Computed values

crystal; case; method; remark; result
hydroxylated monoclinic HfO2(-111), with 2.3 terminal OH and 2.3 bridging OH per nm²; "C atom (in C11H19O2; bonded to O and 2 C; one of 2 alike) of reacted 2,2,6,6-tetramethyl-3,5-heptanedione (enol) (split into C11H19O2 (on Hf) and H (on O)), coverage 0.57 per nm²"; PBEsol ΔSCF on r²SCAN+rVV10 geometries; "not checked against measurements; other products may be lower"; core-level C 1s binding-energy shift (relative to C bonded to O and 2 C in gaseous Hthd, a mean over 2 such atoms) -0.40 eV
bare (0001) surface of α-Al₂O₃; "C atom (bonded to 3 H and B; C-B 1.62 Å) of intact adsorbed BMe3, adsorbate coverage of 0.73 per nm²"; r²SCAN ΔSCF on r²SCAN+rVV10 geometries; not checked against measurements; "core-level C 1s binding-energy shift (relative to C bonded to 3 H and B in gaseous BMe3) -1.39 eV; initial-state part of the C 1s shift (relative to C bonded to 3 H and B in gaseous BMe3) -0.17 eV; final-state (screening) part of the C 1s shift (relative to C bonded to 3 H and B in gaseous BMe3) -1.22 eV"
β-Si₃N₄(0001) slab terminated by 6.0 OH and 6.0 NH per square nanometer of surface; "C atom (bonded to 3 H and Ga; one of 3 alike) of intact adsorbed GaMe3, adsorbate coverage of 0.67 per nm²"; r²SCAN ΔSCF on r²SCAN+rVV10 geometries; "not checked against measurements; the surface is metastable, as it has a lower form"; "C 1s XPS chemical shift vs. gas-phase Ga(CH3)3 (C bonded to 3 H and Ga) -0.78 eV; initial-state contribution to the C 1s core-level shift relative to C bonded to 3 H and Ga in gaseous GaMe3 0.14 eV; final-state (screening) contribution to the C 1s core-level shift relative to C bonded to 3 H and Ga in gaseous GaMe3 -0.92 eV"
4H-SiC/SiO₂ heterostructure formed on the polar faces; "C atom (bonded to 1 H at 1.10 Å and 3 Si at 1.86 to 1.87 Å; bonded to the added H; 1.0 Å into the 4H-SiC from the interface at the Si face (0001) of 4H-SiC) at a Si vacancy with added 2 H (charge 0; 3.0 Å into the 4H-SiC from the interface at the Si face (0001) of 4H-SiC) in a stack"; r²SCAN ΔSCF on HSE06 geometries; "atoms' shifts narrowly missed their lab check; one small model of the interface"; C 1s chemical shift relative to the same atom in the absence of the defect 0.10 eV
α-cristobalite SiO₂ (101) with silanol number αOH = 4.9 nm⁻² (single silanols); "C atom (bonded to H, 2 C and Ga; one of 3 alike) of intact adsorbed Ga(iPr)3, adsorbate coverage of 0.61 per nm²"; r²SCAN ΔSCF on r²SCAN+rVV10 geometries; not checked against measurements; "core-level C 1s binding-energy shift (relative to C bonded to H, 2 C and Ga in gaseous Ga(iPr)3) -0.66 eV; initial-state part of the C 1s shift (relative to C bonded to H, 2 C and Ga in gaseous Ga(iPr)3) -0.13 eV; final-state (screening) part of the C 1s shift (relative to C bonded to H, 2 C and Ga in gaseous Ga(iPr)3) -0.53 eV"
bare Si(100), with buckled dimers (p(2×2)); "C atom (bonded to 3 C and N; C-C 1.52 to 1.53 Å, C-N 1.55 Å) of intact adsorbed SiH2(NHtBu)2, coverage 0.42 per nm²"; HSE06 ΔSCF on r²SCAN+rVV10 geometries; "not checked against measurements; at best metastable, as a reacted form is lower"; core-level C 1s binding-energy shift (relative to C bonded to N and 3 C in gaseous SiH2(NHtBu)2) 0.21 eV